Within r²SCAN+rVV10, Ia-3 Sc$_2$O$_3$(110) deposited on Fm-3m NaCl(100) is found to have a W$_{sep}$ of 0.56 J/m^2, a shortest interatomic distance across the interface of 2.29 Å and a dipole-induced potential shift at the interface of 0.05 eV.
Zr on amorphous HfO$_2$ was studied in r2SCAN meta-GGA (remark: a learned potential made the glass; this method failed a lab check: effective work function on HfO₂), where its effective work function equals 3.498 eV.
largely disordered Y$_3$Sc on amorphous Al$_2$O$_3$, with 7 O/nm² at the interface was studied in r2SCAN meta-GGA (remark: a learned potential made the glass), where its work function of the separated electrode equals 3.160 eV.
Pm-3m NdZn(110) deposited on C2/m Ni$_3$Sn$_4$(001) was studied in r²SCAN+rVV10, where its W$_{sep}$ equals 2.29 J/m^2, its shortest interatomic distance across the interface equals 2.44 Å and its work function of NdZn minus that of Ni$_3$Sn$_4$ equals -1.10 eV.